DFT results

With r2SCAN meta-GGA, we obtain for GaAs (F-43m) with Cd replacing 3.12% of the Ga atoms (6.9×10²⁰ cm⁻³) (periodic dopants in charge state q = 0, undoped lattice parameters from r2SCAN, w/o SOC) (remark: not checked against measurements) a free-hole density normalized to the dopant density (p/N_dop) of 1.

Calculations on the reaction [C4H12NSi]* + Ru(cymene)(chd) → [C4H12NSi]Ru(cymene)* + chd (Ru(cymene)(chd) = (1,3-cyclohexadiene)(p-cymene)ruthenium) at a full inhibitor layer of bis(dimethylamino)dimethylsilane (bound by SiMe2(NMe2)2 + H* → SiC4H12N* + C2H7N; 0.7 per nm²) on methylated amorphous SiO2 (a model of SiOCH), with 2.8 Si-CH3 and 1.4 OH per nm² (1.45 nm² cell) with ωB97M-V//r2SCAN+rVV10 (remark: not checked against measurements; one patch of a glass that a learned potential made; the slab may have a lower form) yield an overall reaction energy, separated reactants to separated products of 1.99 eV.

Calculations on H2 adsorbed on the Ru(0001) surface precovered with 11.8 × 10^14 O atoms/cm² (supercell area of 1.02 nm²) with rev-vdW-DF2 (remark: a rough estimate, and no saddle) yield a penetration barrier through the adlayer, relative to the gas-phase molecule of 0.26 eV.

With B2GP-PLYP-D3(BJ)//ωB97X-D3(BJ), we obtain for the gas-phase ion-pair formation e⁻ + tBuOH → OtBu⁺ (rearranged) + H⁻ + e⁻ (parent molecule: tert-butanol) (remark: not checked against measurements) a thermochemical threshold at 0 K of 9.72 eV.

Calculations on the gas-phase reaction Ti(NMe2)4 + H2S → Ti(NMe2)3(SH) + HNMe2 with transition-state theory on CCSD(T)//PBE0-D3(BJ) (remark: not checked against measurements; the barrier from the reactants' complex may be much higher) yield a lg(k′/s⁻¹) at 200 °C and 100 Pa coreactant partial pressure, pseudo-first-order of 2.0, a lg(k′/s⁻¹) at 300 °C and 100 Pa coreactant partial pressure, pseudo-first-order of 2.1 and a lg(k′/s⁻¹) at 400 °C and 100 Pa coreactant partial pressure, pseudo-first-order of 2.2.

With ωB97M-V//ωB97X-D3(BJ), we obtain for gaseous ScI2 (name: scandium diiodide) (remark: not checked against measurements; spin-contaminated) an electron affinity (adiabatic) of 1.70 eV.

Calculations on the reaction Mo(CO)6 → Mo(CO)5* + CO at a full inhibitor layer of pivalic acid (bound by tBuCOOH + OH* → C5H9O2* + H2O; 3.6 per nm²) on amorphous Al2O3 with 7.2 OH per nm² (1.11 nm² cell) with optB88-vdW//r2SCAN+rVV10 (remark: not checked against measurements; from a constrained structure, not a true saddle; one patch of a glass that a learned potential made; the slab has a lower form) yield a transition-state energy referenced to the reactants at infinite separation of 5.50 eV and an activation energy from the adsorbed state of 6.00 eV.

Calculations on an O2_i molecule in a-In-Ga-Zn-O at an In:Ga:Zn atomic ratio of 3:2:1 (E_F = E_C, O2 gas reference, site bordering a void, molecular O2 with S = 1 for q = 0, O–Zn bond length 2.36 Å, other O without metal bonds) with r2SCAN meta-GGA (remark: a learned potential made the glass; not checked against measurements, and a related check on crystals missed; without dispersion; one site in one model) yield an E_form, charge state 0 of 0.85 eV, an E_form, charge state -1 of 0.54 eV and an E_form, charge state -2 of 0.19 eV.

Calculations on F_O in amorphous In-Ga-Zn-O (In:Ga:Zn = 1:3:2) (O site with Ga–O = 1.82 Å and Zn–O = 1.99, 2.00, 2.02 Å before defect formation) with HISS (remark: a learned potential made the glass; not checked against measurements; one site in one model) yield an E_c − ε(-/+) of -0.17 eV.

With RPBE//r2SCAN+rVV10, we obtain for the reaction H(surface) + HCl(g) → Cl(surface) + H2(g) on mixed H/Cl-terminated Si(111), made from the one-H-per-top-Si-atom surface by replacing 0.9 H per nm² with Cl (1.15 nm² supercell) (remark: r2SCAN+rVV10 missed its lab check on metals) an avg. reaction energy, zero to current coverage of -0.65 eV.

With r2SCAN+rVV10//rev-vdW-DF2, we obtain for CO2 adspecies on the Si-terminated (011) surface of PtSi (cell axes b < a < c) (remark: the same calculation in rev-vdW-DF2 missed its lab check) an E_ads (negative if bound) of -0.70 eV and an E_f [H2O(g)/CH4(g)/H2(g) reference] of 1.62 eV.

Calculations on a substitutional Nb impurity in hcp Co with DFT (PBEsol) yield a local magnetic moment on the solute atom of -0.4 μ_B and a change in total magnetic moment due to the defect of -5.4 μ_B.

Calculations on the F_O defect in melt-quenched amorphous InGaZnO4 (quench rate: 270 K/ps) (O site originally coordinated by Ga (1.84 Å), two Zn (2.05 and 2.18 Å) and In (2.14 Å)) with r2SCAN meta-GGA (remark: a learned potential made the glass; not checked against measurements; one site in one model; in a larger cell the conduction band may take its electrons) yield an E_c − ε(-/+) of -0.95 eV.

Calculations on H2* dissociation to 2 H* on Ir(111) pre-covered with 6.8 I atoms/nm² (supercell area of 1.03 nm²) with harmonic transition-state theory on RPBE//rev-vdW-DF2 (remark: getting through the layer probably has a higher barrier; no saddle was found on the path) yield a common logarithm of the rate constant of the back reaction in s⁻¹ per site, at 300 °C and unit coverages of 12.3 and a log10(s_r) at 300 °C, with s_r the reactive sticking coefficient without blocking by the layer of -5.6.

With PBEsol (partly with r2SCAN force constants) + T-matrix and Boltzmann transport, we obtain for Si at the P position in cubic BP (defect charge -1, concentration 1e20 cm⁻³, carrier-phonon scattering not included) (remark: the same calculation in r2SCAN missed its lab check on dopants that give free carriers; the change in the bonds probably reaches beyond the atoms calculated) an average phonon-defect scattering rate at 1.5 THz due to force-constant changes only of 0.0018 ns⁻¹, an average phonon-defect scattering rate at 2 THz due to force-constant changes only of 0.0057 ns⁻¹, an average phonon-defect scattering rate at 3 THz due to force-constant changes only of 0.030 ns⁻¹, an average phonon-defect scattering rate at 4 THz due to force-constant changes only of 0.11 ns⁻¹, an average phonon-defect scattering rate at 6 THz due to force-constant changes only of 2.1 ns⁻¹ and an average phonon-defect scattering rate at 8 THz due to force-constant changes only of 12 ns⁻¹.

Calculations on the gas-phase ion-pair formation e⁻ + Fe(dmbd)(CO)2 → Fe(dmbd)(CO)⁻ + CO⁺ + e⁻ (dmbd: 2,3-dimethylbutadiene) with PBE0-D3(BJ)//ωB97X-D3(BJ) (remark: not checked against measurements; a ground state's spin is unsure) yield a thermochemical threshold at 0 K of 14.35 eV.

With r2SCAN+rVV10, we obtain for the reaction N-H* + GaEt3 → N-GaEt2* + C2H6 (first ligand exchange) on β-Si3N4(0001) terminated with 6.0 NH2 and 6.0 NH groups per nm² (1.50 nm² supercell) a d(H–C) at the TS (bond formed) of 1.43 Å, a d(Ga–N) at the TS (bond formed) of 2.01 Å, a transition-state interatomic distance of the N–H bond broken in the reaction of 1.34 Å, a transition-state interatomic distance of the Ga–C bond broken in the reaction of 2.26 Å and a ν_i(TS), lower bound of 1458 cm⁻¹.

With rev-vdW-DF2, we obtain for NH2NH(a) → NH2N(a) + H(a) on the W(110) facet (remark: this method missed its lab check) a forward barrier E_a,fwd, referenced to the adsorbed reactant of 1.07 eV.

With transition-state theory on optB88-vdW//r2SCAN+rVV10, we obtain for tricarbonyl(trimethylenemethane)ruthenium adsorbed on a full inhibitor layer of aniline (bound by aniline → C6H6N* + ½ H2; 4.5 per nm²) on bare TiN(100) (1.78 nm² cell) (remark: not checked against measurements; its electronic state is in doubt; with estimated vibrations) a log10 of the rate constant for non-dissociative desorption in s⁻¹ at 150 °C of 12.5.

Calculations on an O atom (bonded to 2 In and 1 Zn at 1.89 to 2.12 Å) in amorphous mixed oxide of indium, gallium and zinc in the atomic proportions 3:1:2 (quenched sample no. 2, free of defects) with r2SCAN with semicore states (remark: such values missed their lab check; a learned potential made the glass) yield a ¹⁷O C_Q of 4.00 MHz.

With HSE06 hybrid DFT, we obtain for a F self-interstitial paired with interstitial H in cubic CaF2 (Fm-3m, #225) (lowest-energy configuration for each charge state) (remark: not checked against measurements) a lowest eigenvalue of the elastic dipole tensor in charge state 0 (positive for lattice expansion) of 3.2 eV, an intermediate eigenvalue of the elastic dipole tensor in charge state 0 (positive for lattice expansion) of 6.5 eV and a maximum eigenvalue of the elastic dipole tensor P_ij for q = 0 (positive = expansive) of 6.5 eV.

With DFT (PBEsol), we obtain for the band of the symmetric C-H stretch of CH3 bonded to N (one mode per cell) at the reacting site after the step SiMe3(NMe2) → SiMe3* + NMe2* on bare monoclinic HfO2(-111) (1.3 nm² cell) (remark: not checked against measurements; the product may have lower forms) an infrared band strength per cell for out-of-plane polarisation of 22 km/mol.

With r2SCAN+rVV10, we obtain for wz-AlN with a cation-site Gd concentration of 8.33% (zero external stress, random alloy modelled by one Al44Gd4N48 SQS, no domain walls) (remark: this method missed its lab check) a d33 of 6.8 pm/V, a d31 of -2.9 pm/V, a d15 of -3.3 pm/V and a thin-film piezoelectric coefficient d33,f along c, substrate-clamped of 4.82 pm/V.

Calculations on Ti-alloyed polar Pca2₁ HfO2 with Ti on 3.12% of cation sites (at zero stress, single quasirandom Hf31TiO64 supercell without domain walls, tensor axes: 1 long axis, 3 along P (P = 0 in fluorite)) with HSE06 hybrid DFT (remark: not checked against measurements) yield an elastic constant C44 of 97 GPa, an elastic constant C55 of 84 GPa and an elastic constant C66 of 132 GPa.

Calculations on Ru–NH2 bond cleavage in gas-phase Ru(NH2) with CCSD(T)//ωB97X-D3(BJ) (remark: not checked against measurements; an atom's spin-orbit lowering may be too small) yield a 0 K bond dissociation energy of 2.65 eV.

Calculations on Cu on Zn's site in wurtzite ZnO (P63mc) (charge 0, spin 1/2, about Cs symmetry, nucleus: Cu with 4 O at 1.89 to 2.01 Å, part of the defect and with the most spin) with HSE06 hybrid DFT (remark: transition-metal guests' couplings missed their lab check; much of the isotropic part may be the PAW potential's error; its structure isn't quite that of the measured centre; the orbital term is left out, and may be large) yield a ⁶³Cu isotropic hyperfine constant of -221 MHz.

With RPBE//rev-vdW-DF2, we obtain for the reaction Al(acac)Cl* → AlCl* + acac* on Al/Rh-terminated RhAl(110) (acac: acetylacetonate) (remark: this method puts whole depositions too far uphill) a surface reaction energy ΔE, each adsorbate in its own cell of 0.63 eV.

With r2SCAN meta-GGA, we obtain for the Σ11 (995)/(-3 -3 13)[1-10] asymmetric tilt grain boundary in fcc Cu (remark: this method missed its lab check; may depend on the cell's size) a GBE of 0.689 J/m2 and an excess volume per unit area of 0.11 Å.

Calculations on a Ga vacancy near the interface of Al2O3 on GaN(0001) (6.1 Å into the GaN from interface 1, the Ga face, (0001), of GaN against Al2O3, at a site bonded to 4 N) with TASK (remark: one site in one model; the defect moves or rebonds away from this site; not converged with the cell's size; the same calculation in HSE06 missed its lab check) yield an effective correlation energy U_eff at charge state +3 of 0.62 eV.

With HSE06 ΔSCF, we obtain for an In atom (bonded to 4 O at 2.06 to 2.12 Å; 2.5 Å from the defect's centre; 0.4 Å into the amorphous Al2O3 from the interface) at an O vacancy (charge +2; 2.0 Å into the amorphous Al2O3 from the interface) in a stack of a-Al2O3/a-InGaZnO4 stack (remark: atoms' shifts narrowly missed their lab check; one small model of the interface; includes a wider rearrangement of the stack; the band offset between the layers probably has the wrong sign; not converged with the cell's size) a ΔE_B(In 3d) referenced to the average line position inside the a-InGaZnO4 layer without the defect of 0.69 eV.

Calculations on ZrO2:Sc (Pca2₁, 6.25% cation-site substitution, 1.56% of O sites vacant for charge balance) (stress-free, one SQS (Zr30Sc2O63), homogeneous switching, polar layers become spacers and spacers become polar) with DFT (PBEsol) (remark: not checked against measurements) yield an energy barrier for polarization reversal of 35.4 meV per formula unit, a total energy change on polarization reversal with the dopant configuration frozen of 13.9 meV per formula unit and a switched charge density along c divided by two (P_s) of 49.9 μC/cm2.

Calculations on a Zn atom (with a share of the trapped electrons; neighbours O at 2.02, 2.05 and 2.07 Å; nearest metal Zn at 2.51 Å; 5.13 Å from the defect) at interstitial H (charge -1; as a hydroxyl; nearest metals Zn at 2.5 Å, Zn at 2.6 Å, Zn at 2.7 Å, Ga at 2.8 Å and Ga at 2.8 Å) in amorphous mixed oxide of indium, gallium and zinc in the atomic proportions 1:3:6 with HSE06 on r2SCAN geometries (remark: such values missed their lab check; a learned potential made the glass; metals trap two of the electrons, and in HSE06 such forms are almost never as stable as charge +1) yield a QCC C_Q for Zn-67 of 18.5 MHz and a quadrupolar asymmetry of 0.65.